Simulation summary

At the DFT (PBE) level, B2 TiRu [Pm-3m] (at 5 GPa) shows a density of states within about 0.2 eV of the Fermi level of 0.256 states/eV per atom and a mean Fermi velocity of 7.459 10⁵ m/s.
At the DFT (PBE) level, In3Al4P5As2 [Cm] (+2.4% shear strain between [001] and [010]) (remark: doubtful) shows a hole mass (harmonic mean over directions) of 0.255 m_e.